Calculated properties

tetragonal SiS2 [I-42d], Cl on S's site; the study of a defect (r2SCAN, against HSE06's band edges); E_f(defect) at E_F = (E_V + E_C)/2 for the most favorable chemical potentials 1.32 eV